- AlN, boron-boron pair (B$_{Al}$–B$_{Al}$), charge +1, spin 1/2, about C1 symmetry, nucleus: Al with 4 N at 1.87 to 1.94 Å, 1.94 Å from the atom with the most spin: PBEsol on HSE06 geometries aluminum-27 nuclear quadrupole coupling eQV_zz/h 5.06 MHz, ∫(ρ↑ − ρ↓) dV over the atom's Voronoi cell 0.002 electrons
- α-Al$_2$O$_3$ (R-3c, no. 167), carbon-germanium pair (C$_{Al}$–Ge$_{Al}$), charge +1, spin 1/2, about C3 symmetry, nucleus: Al with 6 O at 1.84 to 1.97 Å, 2.84 Å from the atom with the most spin, mean of 3 alike: PBEsol on HSE06 geometries aluminum-27 nuclear quadrupole coupling eQV_zz/h 5.52 MHz, ∫(ρ↑ − ρ↓) dV over the atom's Voronoi cell 0.002 electrons